DFT results

| Compound | Space group | Case | Functional | Remark | Result |
|---|---|---|---|---|---|
| Ag3LiPd4Zr4 | Imm2, no. 44 | - | r2SCAN+SOC | doubtful: it includes the strain energy of another functional's geometry | energy of formation -0.44 eV/atom |
| TiP (titanium phosphide) | Fm-3m, no. 225 | - | LDA | without LO-TO splitting | top optical phonon 376 cm-1 |
| WV4C5 | P-6m2 | - | PBEsol | - | energy of formation -0.18 eV/atom |
| zinc-blende BeS | F-43m | -2% biaxial strain in the (111) plane | PBEsol on HSE06 bands + SOC | - | electron mobility at 300 K (mean over directions) 607.6 cm²/(V s); electron mobility at 300 K (in the strained plane, on average) 602.9 cm²/(V s); electron mobility at 300 K (normal to the strained plane) 617.0 cm²/(V s); hole mobility at 300 K (mean over directions) 210.1 cm²/(V s); hole mobility at 300 K (in the strained plane, on average) 269.9 cm²/(V s); hole mobility at 300 K (normal to the strained plane) 90.67 cm²/(V s) |
| chalcopyrite FeAgSe2 | - | - | AM05 | - | largest spin moment on one atom 3.176 μB |
| ordered CdS0.25Te0.75 | C2/m, no. 12 | - | PET-OMat-S (machine-learned potential) | - | bulk modulus 45 GPa |
| MnRuPdAl | F-43m | on the lattice of MnRuNiAl | PBEsol | - | lowest optical phonon at the zone centre (negative if imaginary) 224.5 cm⁻¹ |
| VS (vanadium monosulfide) | Pnma, no. 62 | +0.75% shear strain between [001] and [100] | r²SCAN | - | lowest optical phonon at the zone centre (negative if imaginary) 120.5 cm⁻¹ |